First-principles data

- monoclinic Cs2KGdI6 (P21/c): PBE net magnetic moment μ 0.70 μB/atom
- tetragonal Zr2Rh2Sn (P4/mbm): r²SCAN shear modulus μ 52 GPa, modulus of elasticity in tension 141 GPa